DFT results

crystal; space group; system; functional; theoretical band gap E_g [eV]; lab value
Hf3GeN; Cmcm; (100) biaxial strain, ε = +1.6%; r²SCAN-L; 0.00; -
ZrGe; Pnma; -; HSE06; 0.00; band gap 0 eV (metallic, no gap)
NbC2; P6/mmm; -; GW (G₀W₀@PBE); 0.00; -
CsVSe2; C2/c; NM calculation; LDA; 0.00; -